Calculated properties

| crystal | symmetry | functional | remark | normalized volume derivative of the magnetic moment, (V/M)(dM/dV) | modulus of hydrostatic compression [GPa] |
|---|---|---|---|---|---|
| CoTb₆Te₂ | Pmc2₁, No. 26 | r2SCAN+rVV10 | 4f moments left out | 3.66 | 60.2 |
| Zr3TiMn8 | P1 | r2SCAN | - | 1.32 | 80.6 |
| IrRhCoTa | Pmmm, No. 47 | r2SCAN | - | 2.42 | 260 |
| CrSi4P4 | P1 | r2SCAN | - | 1.29 | 100 |
| NiMnTe3 | R-3 | r2SCAN | - | 0.94 | 50.3 |
| GaRhRuCr | F-43m, No. 216 | r2SCAN | - | 1.06 | 227 |
| InSrBa₂O | P4/mmm, No. 123 | r2SCAN+rVV10 | - | 0.61 | 38.3 |
| ScYAs | I4/mmm, No. 139 | r2SCAN | - | 1.83 | 79.4 |
| TaMnPt6 | P4/mmm | r2SCAN | - | 0.27 | 252 |
| Mg₂EuH₆ | P4/mmm, No. 123 | r2SCAN | - | 0.00 | 44.8 |
| AgFeSrP | P4/nmm, No. 129 | r2SCAN | - | 0.81 | 56.3 |
| CoZr₂P | P2₁/m, No. 11 | r2SCAN | - | 6.76 | 148 |